Computed values

| compound | space group | case | method | remark | result |
|---|---|---|---|---|---|
| Ga$_{2}$Cu$_{2}$ScMg | No. 164 | Ag substituting for Cu (Ag$_{\mathrm{Cu}}$), 1 in 12 | r²SCAN | - | unit cell dimension a 4.275 Å; lattice parameter c 6.135 Å; avg. dopant–NN distance (3 neighbors) 2.572 Å; relative variation of the volume per atom 1.231 % |
| (110)-oriented IrBaCsH$_{6}$ surface | No. 216 | 5.8 Å film | PBEsol | - | ionization potential (IP) 4.01 eV |
| BiIn$_{2}$Au$_{6}$Sb$_{3}$ | No. 6 | - | GAM | doubtful: it includes the strain energy of another functional's geometry | mixing enthalpy with respect to Cmcm Au$_{3}$InBi$_{2}$ and Cmcm Au$_{3}$InSb$_{2}$ -1.564 meV/atom |
| Pb$_{3}$ZnS$_{4}$ | No. 221 | - | WC | doubtful: it includes the strain energy of another functional's geometry | mixing enthalpy with respect to Fm-3m PbS and Fm-3m ZnS 137.8 meV/atom |
| Sn$_{6}$Ru$_{4}$Ce | No. 121 | - | N12 | - | mean atomic volume 20.7 Å^3/atom |
| In$_{7}$P$_{6}$As | No. 160 | Ge substituting for In (Ge$_{\mathrm{In}}$) (site 2 of 7), 1 in 21 | PET-OMat-S (machine-learned potential) | - | substitutional energy 0.76 eV |
| (010)-oriented Sn$_{2}$InPd$_{2}$RhY$_{3}$ surface | No. 38 | 13.3 Å film | HSE06 | - | vacuum work function 3.34 eV |
| HfTi4Al2C3 | R-3m | neutral Al-on-C antisite (next to 6 Ti), 40-atom cell | r²SCAN | - | average outward relaxation of the first-neighbor shell around the defect 0.244 Å; greatest distance moved by any host atom 0.244 Å |